{"formula": "HfSnSe4", "sg": "P2/m, no. 10", "case": "2D slab, 2-layer", "xc": "PBE+D3(BJ)", "density of states within about 0.2 eV of the Fermi level [states/eV per atom]": 0.223}